DFT results

When the reaction C2H5S* → C2H5* + S* at a full inhibitor layer of ethanethiol (bound by EtSH → C2H5S* + ½ H2; 6.1 per nm²) on Cu(111) (clean surface) (1.48 nm² cell) is calculated with transition-state theory on r2SCAN+rVV10 (remark: this method missed its lab check on layers' densities and losses; a higher saddle may lie on the way; a lower path may exist; a surface atom is also pulled from its site; the product can fall back, so it assumes a further step that takes 1 s; the products may lie far above their lowest places; with estimated vibrations), the log10 of the net rate per site in s⁻¹, ignoring competing reactions (150 °C) is -7.5, the log10 of the net rate per site in s⁻¹, ignoring competing reactions (250 °C) is -6.1, the log10 of the net rate per site in s⁻¹, ignoring competing reactions (350 °C) is -5.2 and the log10 of the net rate per site in s⁻¹, ignoring competing reactions (450 °C) is -4.5.